{"compound": "Cu₃RuO₅", "space_group": "P1̄, triclinic", "method": "r²SCAN", "highest magnetic moment on any atom [Bohr magnetons]": 1.10, "saturation magnetic polarisation Js [T]": 0.00, "magnitude of the spin polarization at the Fermi level [%]": 0.00}
{"compound": "MnRhGa2", "space_group": "P4/mmm", "method": "r²SCAN", "E_f [eV/atom]": -0.4}
{"compound": "Mg₂Cr₂S₅", "space_group": "C2/m, monoclinic", "method": "r²SCAN+rVV10", "highest magnetic moment on any atom [Bohr magnetons]": 2.76, "saturation magnetic polarisation Js [T]": 0.00, "energy gain of the FM state over the most stable alternative spin configuration [meV per magnetic atom]": -3}
{"compound": "Ba4CuN3", "space_group": "P-6m2", "method": "r²SCAN", "highest magnetic moment on any atom [Bohr magnetons]": 0.23, "saturation magnetic polarisation Js [T]": 0.00, "magnitude of the spin polarization at the Fermi level [%]": 0.00, "energy gain of the FM state over the most stable alternative spin configuration [meV per magnetic atom]": -5}
{"compound": "Mn₂ZnAs₂", "space_group": "P4₂/nmc, tetragonal", "method": "r²SCAN", "volumetric mass density [g/cm^3]": 5.36, "cohesive energy [eV/atom]": 3.09}
{"compound": "Mn₂IrO₆", "space_group": "P321, trigonal", "method": "r²SCAN+U", "total magnetic moment per atom [Bohr magnetons per atom]": 0.6}
{"compound": "Fe3C", "space_group": "R-3c", "expt.": "Fe3C (Pnma): band gap 0 eV (a metal, no gap)", "method": "r²SCAN", "computed energy band gap [eV]": 0.0}
{"compound": "Nb₂NiPd₉", "space_group": "I4/mmm, tetragonal", "method": "GGA-PBEsol", "total magnetic moment per atom [Bohr magnetons per atom]": 0.0}
{"compound": "CoGa₂O₅", "space_group": "P1̄, triclinic", "method": "r²SCAN+U", "total magnetic moment per atom [Bohr magnetons per atom]": 0.0}
{"compound": "Ra₂BaIrO₆", "space_group": "P1̄, triclinic", "method": "r²SCAN", "remark": "the magnetic order is undecided", "highest magnetic moment on any atom [Bohr magnetons]": 1.21, "saturation magnetic polarisation Js [T]": 0.04, "energy gain of the FM state over the most stable alternative spin configuration [meV per magnetic atom]": -29}
{"compound": "CuGaO3", "space_group": "Pna21", "method": "r²SCAN", "total magnetic moment per atom [Bohr magnetons per atom]": 0.0}
{"compound": "Sc₄Ni₂In₃Si", "space_group": "I4/mmm, tetragonal", "method": "r²SCAN", "volumetric mass density [g/cm^3]": 5.54, "ΔE vs. competing phases [meV/atom]": 304, "cohesive energy [eV/atom]": 4.09, "density of states at the Fermi level [per eV per atom]": 0.62}
{"compound": "ordered Ba₀.₅Sr₁.₅TiTcO₆", "space_group": "P4/mmm, tetragonal", "method": "r²SCAN", "E_f [eV/atom]": -2.9}
{"compound": "Bi3V16O32", "space_group": "P1", "method": "a test of r²SCAN+U's magnetic order (no splitting calculated)", "remark": "not an altermagnet", "HSE06 mean altermagnetic band splitting [eV]": 0.000}
{"compound": "TiFe₂As", "space_group": "I4/mmm, tetragonal", "method": "r²SCAN", "cell volume per atom [Å^3/atom]": 12}
{"compound": "VWSi₂", "space_group": "Pmn2₁, orthorhombic", "method": "GGA-PBEsol", "E_f [eV/atom]": -0.4}
{"compound": "Mn₂₂RuB₆(101̄) surface", "space_group": "Cm, monoclinic", "method": "r²SCAN", "surface energy [J m⁻²]": 2.2}
{"compound": "NiO", "space_group": "Fm-3m", "expt.": "ordered moment 1.77 μB (for Ni)", "method": "r²SCAN+rVV10", "highest magnetic moment on any atom [Bohr magnetons]": 1.57, "saturation magnetic polarisation Js [T]": 0.00, "energy gain of the FM state over the most stable alternative spin configuration [meV per magnetic atom]": -169}
{"compound": "SnGe2", "space_group": "Cmc21", "method": "r²SCAN", "total magnetic moment per atom [Bohr magnetons per atom]": 0.0}
{"compound": "Nb₂V₁₀Au₃Hg(411) surface", "space_group": "Pmmm, orthorhombic", "method": "GGA-PBEsol", "WF [eV]": 4.3}
{"compound": "CdPo", "space_group": "Pnnm", "method": "r²SCAN", "shear modulus μ [GPa]": 10, "Young modulus [GPa]": 25}
{"compound": "GeSiN₂S", "space_group": "P1̄, triclinic", "method": "r²SCAN+rVV10", "computed energy band gap [eV]": 1.9}
{"compound": "Ba₄SnC₃", "space_group": "C2/m, monoclinic", "method": "r²SCAN", "volumetric mass density [g/cm^3]": 4.36, "ΔE vs. competing phases [meV/atom]": 50, "cohesive energy [eV/atom]": 4.60}
{"compound": "Ti₂ReO₆", "space_group": "Pbcn, orthorhombic", "method": "HSE06", "computed Eg (direct) [eV]": 2.19}